DFT results

Within WC, Si3Ge3N8 (space group C2) (remark: doubtful: it includes the strain energy of another functional's geometry) is found to have an energy of mixing ΔE_mix (reference states: Si3N4 and Ge3N4, both in space group I-43d) of 1.107 meV per atom. ordered Si2.5Ge0.5N4 (space group I-4) was studied in HSEsol (remark: doubtful: it includes the strain energy of another functional's geometry), where its energy of mixing ΔE_mix (reference states: Si3N4 and Ge3N4, both in space group I-43d) equals 3.719 meV per atom. Within revTPSS, ordered Si0.5Ge2.5N4 (space group I-4) (remark: doubtful: it includes the strain energy of another functional's geometry) is found to have an energy of mixing ΔE_mix (reference states: Si3N4 and Ge3N4, both in space group I-43d) of 3.129 meV per atom.